Computed values

## Cu6AuGe (P-6m2, hexagonal)
r2SCAN+rVV10 results
formation energy: -0.01 eV per atom

## MgGeTeO6 (P4_2nm, tetragonal)
HSEsol results
formation energy: -1.75 eV per atom

## perovskite CuSeO3
r2SCAN results
formation energy: -0.77 eV per atom
lab value: CuSeO3 (orthorhombic, Pbca): formation enthalpy -431.5 kJ/mol, or -0.8944 eV/atom (298 K)

## Sc3PdCu8 (R-3m, rhombohedral)
r2SCAN results
formation energy: -0.26 eV per atom

## HoGa (Cmcm, orthorhombic)
r2SCAN results
formation energy: -0.75 eV per atom

## Sr3Ni3Si7 (Amm2, orthorhombic)
r2SCAN results
formation energy: -0.49 eV per atom

## Sr20Ta8O39 (P1)
r2SCAN results
formation energy: -3.19 eV per atom

## Ti2NbC2 (R-3m, rhombohedral)
r2SCAN results
formation energy: -0.78 eV per atom

## MnTaO4 (I41md)
HSE06 results
formation energy: -2.50 eV per atom

## ikunolite (Bi4S3)
r2SCAN+D4 results
formation energy: -0.28 eV per atom

## Sc7Si2Te2 (Imm2, orthorhombic)
r2SCAN results
formation energy: -0.87 eV per atom

## Y3InN (Pm-3m, cubic)
r2SCAN results
formation energy: -1.18 eV per atom

## chalcopyrite BeSnP2
r2SCAN results
formation energy: -0.29 eV per atom

## A15 Zr3Sn (Pm-3n)
r2SCAN results
formation energy: -0.40 eV per atom

## CeHoSi (I4/mmm)
r2SCAN+rVV10 results
formation energy: -0.67 eV per atom

## Ca2HgN2 (I4/mmm)
r2SCAN results
formation energy: -0.68 eV per atom